DFT results

SiH2(NHtBu)2 adsorbed on amorphous SiO2 with 4.1 Si-CH3 per nm², coverage 0.69 per nm², intact by r2SCAN+rVV10 (remark: one small patch, and a learned potential made the glass) -> shortest hydrogen bond donated by the adsorbate's N-H group, H···O distance 2.17 Å
Zr2CS MAX phase (P63/mmc), r2SCAN structure by HSE06 -> average Fermi velocity 7.33 ×10⁵ m/s
unsupported w-AlN(10-10) film (P6_3mc, 6 cation layers), at +2% biaxial strain, bare by HSE06 on r2SCAN+rVV10 geometries (remark: not checked against measurements) -> surface energy γ (mean of both faces, relative to the equally strained crystal) 2.1 J/m², energy relative to the bulk wurtzite (P63mc) phase without strain 364.8 meV per cation, energy of the equally strained crystal that it was cut from relative to the bulk wurtzite (P63mc) phase without strain 21.0 meV per cation, abs. face-to-face vacuum-level offset 0.00 eV
peroxide-type STH defect (q = +2) in a-InGaZnO4 (3 K/ps quench), on atoms within a few Å of an O site at the top of the valence band, originally bonded to Zn at 1.89 Å, Zn at 1.94 Å, Zn at 1.99 Å, Zn at 2.10 Å by DD-PBE0 (remark: a learned potential made the glass; not checked against measurements, and a related check on crystals missed; one site in one model) -> trap depth Ec − Et (0/2+) 1.85 eV, trap level Et − Ev (0/2+) 1.58 eV
Si(100)-(2×1):Cl with one Cl per dimer atom, reaction Cl* + SiH4 → H* + SiH3Cl, 1.18 nm² cell by r2SCAN+rVV10 (remark: not checked against measurements) -> reaction energy from the separated reactants to the separated products -0.01 eV
reaction Cu(hfac)2* → Cu(CF3C(O)CC(CF3)O)(hfac)* + H* on Al-terminated θ-CuAl2(001) precovered with 0.5 hfac per nm², 1.83 nm² cell, hfac: hexafluoroacetylacetonate by rev-vdW-DF2 (remark: this method missed its lab check on clean surfaces' barriers; an adsorbed state may be short-lived; it may split as it lands; the surface itself rearranges) -> ETS − EIS, with the adsorbed reactant as initial state 2.48 eV
NiSi2, A-type step on the (111) surface, fluorite structure, unreconstructed, terrace ending in a whole Si-Ni-Si layer, one layer high, from the vicinal (223) surface with terraces 15.4 Å wide, lowest-energy edge termination in PBEsol at midway chemical potentials, whose least coordinated atom is Si with 5 neighbours, stoichiometric, for the Si atom with 5 neighbours within 2.80 Å by PBEsol -> z − z_bulk (z along the outward normal of the vicinal surface) -0.09 Å, average relative bond-length change Δd/d_bulk -2.8 %
COS adsorbed on bare α-Al2O3(0001), coverage 0.73 per nm², intact by rev-vdW-DF2//r2SCAN+rVV10 (remark: not checked against measurements) -> E_ads (negative for stable adsorption) -1.37 eV